{"compound": "trigonal Ir1 Sc2 Te6", "space_group": "P3̄m1, No. 164", "system": "(0001) surface plane", "method": "r²SCAN+rVV10", "work function [eV]": 6.01}